Computed values

At the RPBE ΔSCF on r2SCAN+rVV10 geometries level, a C atom (bonded to 3 H and N; one of 8 alike) of intact adsorbed Hf(NMe2)4 on clean NiSi(010) surface (indexed in Pnma with b as the shortest axis) (coverage 0.44 per nm²) (remark: its lab check passed, but had no case like this; the thin slab distorts; the surface is metastable, as it has a lower form; partly dissociated, with a bond stretched by over 18%; a charge-transfer final state, so the main line may lie higher) shows a C 1s core-level binding energy relative to EF (calibrated against one experimental peak) of 286.04 eV. According to r2SCAN-D4//ωB97X-D3(BJ), the gas-phase abstraction pathway from Al(C2H5)3 + Br to Al(C2H4)(C2H5)2 + HBr has a reaction enthalpy ΔHr (298 K) of -25.2 kJ mol⁻¹. At the r2SCAN+rVV10 level, a single Au atom adsorbed on the Cu(111) surface at a biaxial tensile strain of 3% (remark: this method missed its lab check on metal adatoms) shows an adatom adsorption energy, E_ads = E(slab+atom) − E(slab) − E(atom) of -3.492 eV. At the HSE06 on r2SCAN geometries level, an O atom (bonded to 3 Zn; 2.96 Å from the defect) at interstitial H (charge -1; as H on metal; nearest metals Ga at 1.6 Å, Zn at 1.8 Å, Zn at 3.0 Å, Ga at 3.4 Å and Ga at 3.4 Å) in Ga-Zn-O in the amorphous phase (Ga:Zn at. ratio 2:1) (remark: such values missed their lab check; a learned potential made the glass; usually not the lowest form at this charge) shows a ¹⁷O quadrupolar coupling constant C_Q of -2.48 MHz. According to r2SCAN with half a core hole, an O atom (neighbours Ga at 1.86 Å (which has 4 O), Ga at 1.87 Å (4 O), Ga at 1.90 Å (4 O)) in amorphous Ga2O3 (defect-free, quenched sample 7, 1 eV broadening, energy scale calibrated to ZnO's measured peak) (remark: not checked against measurements; a learned potential made the glass) has an O K-edge XAS peak cross-section (1st of 2 peaks) of 0.93 Mb and an absolute height of the 2nd of 2 peaks in the oxygen K-edge absorption spectrum of 1.55 Mb. At the HSE06 on r2SCAN geometries level, the 102 O atoms in In-Zn-O in the amorphous phase (In:Zn at. ratio 5:1) (defect-free, quenched sample 5) (remark: such values missed their lab check; a learned potential made the glass) shows an avg. ¹⁷O QCC magnitude (C_Q, all sites) of 3.09 MHz, a ¹⁷O QCC C_Q (mean magnitude over the 28 oxygen atoms coordinated to 3 metal centers) of 4.74 MHz and a ¹⁷O QCC C_Q (mean magnitude over the 73 oxygen atoms coordinated to 4 metal centers) of 2.48 MHz. According to harmonic transition-state theory on rev-vdW-DF2, the reaction Ti(C6H6)2* → Ti(cyclo[CCHCHCHCHCH])(C6H6)* + H* on Si-terminated TiSi(210) (axes b < c < a) (remark: this method missed its lab check on barriers; an adsorbate's ring lies on the surface, and has nearly left its metal) has a log10 kb (s⁻¹ per site, unit coverages) at 300 °C of 5.4. According to r2SCAN ΔSCF on r2SCAN+rVV10 geometries, a surface O atom (bonded to Hf, and to Al of the adsorbate; 0.1 Å below the adsorbate-free surface's top heavy atom) beside the adsorbed product of the step O-H* + AlMe2(OiPr) → O-AlMe(OiPr)* + CH4 on amorphous HfO2 with a surface OH density of 6.7 nm⁻² (coverage 0.84 per nm²) (remark: its lab check passed, but had no case like this; one small patch, and a learned potential made the glass; the product may have lower forms) has an O 1s BE (vs. E_vac of the adsorbate-free surface, one-point calibration to experiment) of 534.23 eV, an O 1s relative binding energy (substrate line set to zero) of -0.11 eV, an initial-state O 1s chemical shift referenced to the substrate signal of -0.69 eV and a final-state contribution to the O 1s core-level shift relative to the substrate peak of 0.58 eV. According to (RPA+rSE)@PBEsol//r2SCAN+rVV10, the reaction HF(g) → HF(surface, split or whole) on rearranged bare β-Si3N4(0001) after HF adsorption to a coverage of 2.7 nm⁻² (1.50 nm² cell) (remark: not checked against measurements; a rebuilt layer, which a real surface needn't reach; its edge-sharing tetrahedra may be unusually reactive) has a mean energy of reaction for building up this coverage from zero of -3.97 eV. According to PW6B95-D3(BJ)//ωB97X-D3(BJ), the ligand exchange V(N(CH3)2)4 + SiH2Cl2 → V(N(CH3)2)3Cl + SiH2ClN(CH3)2 in the gas phase (remark: not checked against measurements) has a reaction enthalpy ΔHr (298 K) of -60.6 kJ mol⁻¹. According to r2SCAN+rVV10, one Ar atom in Y2Si2O7 glass (at one cell's bottleneck, in a ring of 2 Y, 3 Si and 5 O atoms, centred 1.68 Å from the nearest atom of the undisturbed glass, closest contact Ar to O 2.43 Å) (remark: a learned potential made the glass) has a jump length across the barrier of 3.8 Å, a net displacement of the most displaced host atom in the barrier-crossing event of 0.6 Å, a migration energy Em for that individual jump from its shallower side, computed with coarser settings of 1.29 eV and a single-hop migration barrier from the deeper site (coarser settings) of 2.25 eV. According to DFT-HSE06, the Al–Mg complex (Al_In–Mg_In) in cubic In2O3 (charge 0, spin 1/2, on the In site with 6 O at a mean 2.18 Å and the In site with 6 O at a mean 2.19 Å, about C1 symmetry, nucleus: O with 1 Al at 1.97 Å and 2 In at 2.26 to 2.35 Å, with the most spin) (remark: a lower, rearranged state exists) has an isotropic part of the ¹⁷O hyperfine tensor of -46.2 MHz, a ¹⁷O anisotropic HFCC A_aniso (A∥ = A_iso + 2A_aniso) of -117 MHz, a ¹⁷O nuclear quadrupole coupling e²Qq/h of -12.6 MHz, a ηQ of 0.13, a N↑ − N↓ in the atom's Voronoi cell of 0.778 electrons and a PAW-sphere s spin population of the atom of 0.011 electrons. According to ωB97M-V/SMD//B3LYP-D4, NH3-assisted hydrolysis of the Si–N bond in the SiCN cluster model Si(CH3)(NH2)2-NHSiH3 in aqueous solution (3 further explicit waters, etchant at 1 mol/L, associative path) (remark: this method missed its lab check; ωB97M-V's Si-N barriers are far below those from measured etch rates) has a gas-phase electronic contribution to the activation free energy at 25 °C of -4.3 kJ mol⁻¹, an implicit-solvent correction to the activation free energy at 25 °C of 2.8 kJ mol⁻¹, a zero-point vibrational energy (ZPVE) contribution to the Gibbs energy of activation at 25 °C of 19.0 kJ mol⁻¹, a thermal enthalpy correction to ΔG‡ (excluding ZPE) at 25 °C of -7.2 kJ mol⁻¹ and a ΔG‡ − ΔH‡ at 25 °C (entropic term, −TΔS‡) of 70.2 kJ mol⁻¹. At the r2SCAN+rVV10 level, the band of the rock of GeH3 bonded to Si (mixed with the motion of the slab's own bonds; 2 modes per cell) at the reacting site after the step Ge2H6(g) → GeH3* + GeH3* (at the two atoms of one dimer (bare Si and bare Sn)) on otherwise hydrogen-saturated 2×1 silicon (001) surface (2.4 nm² cell) (remark: the product may have lower forms) shows an intensity-weighted mean harmonic frequency of 469 cm-1 and a harmonic wavenumber ν̃ of the deuterated analogue (D instead of H) of 373 cm-1. At the rev-vdW-DF2 level, Os3(CO)10H2 in solid form (molecular crystal, space group P-1, 2 formula units per primitive cell) (remark: this method missed its lab check on differences between like compounds; probably too high, as the crystal has no thermal expansion or disorder) shows a solid-to-vapor entropy change at 1 bar and 298 K of 249 J/(mol K). According to DD-r2SCAN, the Al–vacancy complex (Al_Si–V_O) in quartz (SiO2) [P3221] (net spin 0 μB at charge +1 and 1 μB at charge 0, in a metastable form at charge +1) (remark: it has rearranged away from the named sites; one charge is never the lowest (negative U); one vibration describes it poorly; such values missed their lab check) has a S (q = +1, from the q = 0 geometry) of 100, an energy of the effective phonon mode at charge +1, 1D configuration coordinate for the +1/0 transition of 30 meV, a S (q = 0, from the q = +1 geometry) of 110, an energy of the effective phonon mode at charge 0, 1D configuration coordinate for the +1/0 transition of 25 meV and an emission bandwidth at 0 K for hole capture by a center of charge 0 of 0.67 eV.